DFT results

formula	symmetry	system	functional	remark	result
HfPtPdAu	I-4m2	on the lattice of HfPtPdCu	DFT-r2SCAN	without LO-TO splitting	highest-frequency Γ mode without LO–TO splitting 198 1/cm
In2NP	P3m1	(0001) biaxial strain, ε = +1.5%	LAK	-	strain energy 3.990 meV/atom; half-trace of the in-plane stress tensor (compression negative) 2.194 GPa